Computed values

- orthorhombic Ti₂Ga₃Al in Cmmm: DFT (r2SCAN) nearest-neighbour Ga–Ga distance 2.65 Å, distance between the nearest titanium and gallium atoms 2.68 Å, distance between the nearest titanium and aluminum atoms 2.73 Å
- orthorhombic Y₄Co₃Ga in Pmm2: DFT (r2SCAN) nearest-neighbour Co–Co distance 2.28 Å, distance between the nearest cobalt and gallium atoms 2.51 Å, distance between the nearest yttrium and cobalt atoms 2.80 Å, distance between the nearest yttrium and gallium atoms 2.96 Å
- tetragonal Mg₄Ni₃Cu in P4/mmm: DFT (r2SCAN) distance between the nearest magnesium and nickel atoms 2.62 Å, distance between the nearest magnesium and copper atoms 2.65 Å
- monoclinic Rb₂Cu₂ThSe₄ in C2/m: r2SCAN+rVV10 distance between the nearest copper and selenium atoms 2.47 Å, distance between the nearest thorium and selenium atoms 2.90 Å, distance between the nearest rubidium and selenium atoms 3.38 Å
- monoclinic TlCoNbSe₃ in P2₁/m: DFT (r2SCAN) distance between the nearest cobalt and selenium atoms 2.37 Å, distance between the nearest niobium and selenium atoms 2.54 Å, distance between the nearest thallium and selenium atoms 3.14 Å
- tetragonal Sc₄MgCu in P4/mmm: DFT (r2SCAN) distance between the nearest scandium and copper atoms 2.82 Å, distance between the nearest scandium and magnesium atoms 3.21 Å
- YCu2Si in Cmcm: DFT (r2SCAN) distance between the nearest copper and silicon atoms 2.46 Å, distance between the nearest yttrium and silicon atoms 2.88 Å
- LiCaIrH6 in F-43m: DFT (r2SCAN) distance between the nearest iridium and hydrogen atoms 1.66 Å, distance between the nearest calcium and hydrogen atoms 2.48 Å, distance between the nearest lithium and hydrogen atoms 2.48 Å